{"compound": "MgIrZn", "system": "(110) slab, t ≈ 9 Å, outermost Mg atoms replaced with Al", "method": "WC", "DOS within ~0.2 eV of E_F [states/eV per atom]": 0.560}
{"compound": "monoclinic Hf₂ZrFe₄Ge₄", "space_group": "C2/m, monoclinic", "system": "neutral Zr on the Hf site (ZrHf), 33 atoms per supercell, pure elements as reference", "method": "r²SCAN+rVV10", "remark": "doubtful: it includes the strain energy of another functional's geometry", "E_form [eV]": -0.44}
{"compound": "monoclinic Sc₈Te₉Se₃", "space_group": "Pm, monoclinic", "method": "DFT-r2SCAN", "average electron effective mass [m_e]": 0.87}
{"compound": "tetragonal RbLiCl₂", "space_group": "P4/nmm, tetragonal", "method": "vdW-DF3-opt2", "theoretical width of the largest electronic gap close to E_F [eV]": 4.720, "theoretical electronic gap between occupied and empty levels [eV]": 4.720}
{"compound": "rhombohedral Hf₂CrMn₃", "space_group": "R3̄m, rhombohedral", "method": "SevenNet-0 (machine-learned potential)", "volume per atom [Å³/atom]": 14.3}
{"compound": "hexagonal Zr₃Ir₂PdAl₃", "space_group": "P6̄2m, hexagonal", "method": "DFT-PBEsol", "formation enthalpy [eV/atom]": -0.89}
{"compound": "hexagonal Hf₆HgBiPb", "space_group": "P6̄, hexagonal", "method": "r²SCAN+rVV10", "DOS within ~0.4 eV of E_F [states/eV per atom]": 0.561}
{"compound": "tetragonal Sr₃CaZn₂", "space_group": "P4/mmm, tetragonal", "method": "DFT-r2SCAN", "cell length a [Å]": 3.928, "lattice parameter c [Å]": 13.89}